CaFe2O4-type MgAl2O4: theory against experiment

### Bulk modulus
| source | value | notes |
|---|---|---|
| r2SCAN | 216 GPa | calculated |
| lab | 213 GPa | calcium ferrite type, equation-of-state fit, K' fixed to 4 |